{"compound": "PtInPb", "space_group": "F-43m", "method": "r2SCAN meta-GGA", "V/N [A^3/atom]": 23.7}
{"compound": "niobium digermanide", "space_group": "I4/mmm", "system": "treated as non-magnetic", "method": "r2SCAN meta-GGA", "G-modulus [GPa]": 123, "Young's modulus E [GPa]": 290}
{"compound": "orthorhombic perovskite strontium stannate", "space_group": "Pnma", "system": "(100) surface", "method": "r2SCAN meta-GGA", "surface formation energy [J/m^2]": 1.42}
{"compound": "Pa₃GeSe₂", "space_group": "Immm", "method": "r2SCAN+D4", "incompressibility [GPa]": 120}